{"compound": "ε-Co", "space_group": "P4132, cubic", "method": "r²SCAN", "bulk modulus K [GPa]": 215, "experiment": "Co (hcp, P63/mmc): bulk modulus = 190 GPa (polycrystal)"}
{"compound": "Li6Y(BO3)3", "space_group": "P21/c, monoclinic", "method": "Boltzmann equation in r2SCAN", "relative coherence contribution to the lattice thermal conductivity at 300 K (BTE, r2SCAN) [%]": 39.74, "smallest eigenvalue of the κ_L tensor at 300 K (r2SCAN-BTE) [W m⁻¹ K⁻¹]": 1.57, "mean relative phonon linewidth at 300 K (BTE, r2SCAN) [%]": 5.15}